[r2SCAN+rVV10] Tl3BiSe4 (R-3m, #166): electron occupation of the 6s subshell per thallium atom = 1.7, normalized first moment of the occupied Tl 6s projected density of states about E_F = -5.45 eV, electron occupation of the 6p subshell per thallium atom = 1.2, electron occupation of the 6s subshell per bismuth atom = 2.0, normalized first moment of the occupied Bi 6s projected density of states about E_F = -10.76 eV, electron occupation of the 6p subshell per bismuth atom = 2.3
[DFT (r2SCAN)] Sr2MgNi4Ge3 (P-4m2, #115): electron occupation of the 3d subshell per nickel atom = 9.0, normalized first moment of the occupied Ni 3d projected density of states about E_F = -1.79 eV, electron occupation of the 4s subshell per germanium atom = 1.6, normalized first moment of the occupied Ge 4s projected density of states about E_F = -8.85 eV, electron occupation of the 4p subshell per germanium atom = 3.5, normalized first moment of the occupied Ge 4p projected density of states about E_F = -3.00 eV
[DFT (r2SCAN)] SrCaGa (Pnma): electron occupation of the 4s subshell per gallium atom = 1.7, normalized first moment of the occupied Ga 4s projected density of states about E_F = -5.60 eV, electron occupation of the 4p subshell per gallium atom = 3.5, normalized first moment of the occupied Ga 4p projected density of states about E_F = -0.89 eV
[r2SCAN+rVV10] C8H6BrN3S (P21/c): electron occupation of the 2p subshell per carbon atom = 2.7, carbon 2p band centre (filled states only, valence band top at zero) = -5.48 eV, electron occupation of the 1s subshell per hydrogen atom = 0.6, hydrogen 1s band centre (filled states only, valence band top at zero) = -6.84 eV, electron occupation of the 2p subshell per nitrogen atom = 3.6, nitrogen 2p band centre (filled states only, valence band top at zero) = -4.99 eV
[DFT (r2SCAN)] Ba2Sr3Ca3 (R32, #155): electron occupation of the 5p subshell per barium atom = 6.0, normalized first moment of the occupied Ba 5p projected density of states about E_F = -14.70 eV
[DFT (r2SCAN)] La2Pd2Al3 (C2/m): electron occupation of the 3p subshell per aluminum atom = 2.1, normalized first moment of the occupied Al 3p projected density of states about E_F = -2.68 eV
[r2SCAN+rVV10] In4Te3Se (Pmn21, #31): electron occupation of the 5s subshell per indium atom = 1.4, indium 5s band centre (filled states only, valence band top at zero) = -4.69 eV, electron occupation of the 5p subshell per indium atom = 1.4, electron occupation of the 5s subshell per tellurium atom = 1.7, tellurium 5s band centre (filled states only, valence band top at zero) = -11.35 eV, electron occupation of the 5p subshell per tellurium atom = 4.3
[r2SCAN+U] Yb2CuGe4O12 (P-1, #2): electron occupation of the 5d subshell per ytterbium atom = 1.1, ytterbium 5d band centre (filled states only, valence band top at zero) = -3.00 eV, electron occupation of the 4f subshell per ytterbium atom = 13, ytterbium 4f band centre (filled states only, valence band top at zero) = -1.27 eV, electron occupation of the 3d subshell per copper atom = 9.2, copper 3d band centre (filled states only, valence band top at zero) = -3.15 eV
[DFT (r2SCAN)] Sr3ZnTc2O9 (P-3m1, #164): electron occupation of the 3d subshell per zinc atom = 9.9, zinc 3d band centre (filled states only, valence band top at zero) = -5.58 eV, electron occupation of the 4d subshell per technetium atom = 4.6, technetium 4d band centre (filled states only, valence band top at zero) = -4.74 eV, electron occupation of the 2p subshell per oxygen atom = 5.1, oxygen 2p band centre (filled states only, valence band top at zero) = -3.97 eV
[DFT (r2SCAN)] Gd2CuO4 (Cmce, #64): electron occupation of the 5d subshell per gadolinium atom = 1.2, gadolinium 5d band centre (filled states only, valence band top at zero) = -2.93 eV, electron occupation of the 4f subshell per gadolinium atom = 7.1, gadolinium 4f band centre (filled states only, valence band top at zero) = -2.54 eV, electron occupation of the 3d subshell per copper atom = 9.3, copper 3d band centre (filled states only, valence band top at zero) = -2.69 eV
[DFT (r2SCAN)] BaCu4As2 (Cmmm): electron occupation of the 4p subshell per arsenic atom = 4.4, normalized first moment of the occupied As 4p projected density of states about E_F = -3.29 eV
[DFT (r2SCAN)] KH3Se2O8 (P21/c): electron occupation of the 2p subshell per oxygen atom = 4.9, oxygen 2p band centre (filled states only, valence band top at zero) = -2.24 eV